Simulation summary

Task: estimate the HSE06 result for Sc₆WO₁₂ (space group R-3).
Answer: electronic permittivity 4.40, refractive index 2.10, birefringence 0.044, reflectance below the gap 0.126 and electronic polarisability 27.3 Å³ per formula unit

Task: estimate the r2SCAN result for La₅O₂NS₄ (space group C2/m).
Answer: electronic permittivity 5.92, ionic permittivity 14.0, refractive index 2.43, birefringence 0.097, reflectance below the gap 0.174 and electronic polarisability 39.5 Å³ per formula unit